DFT results

| Formula | Space group | System | Theory | Result |
|---|---|---|---|---|
| BiSb3Te6 | Cm | sheet, 1 layer | PBE+D3 | hole eff. mass (directional harmonic avg.) 0.246 m_0 |
| monoclinic GeSi2N4 | No. 9 | neutral germanium antisite on the silicon site (GeSi) (site 1 of 2), 28-atom host supercell, chemical potentials taken from the elemental phases | DFT-PBE | E_f 2.2 eV |